At the SevenNet-l3i5 (machine-learned potential) level, Sn3Ge2SiN8 (Pm) (+1.5% uniaxial strain along [100]) shows a volume of 14.5 Å³ per atom.
According to PBEsol, Pb3CdSSe3 (R3m) (+2% biaxial strain in the (0001) plane) has a volume of 26.6 Å³ per atom.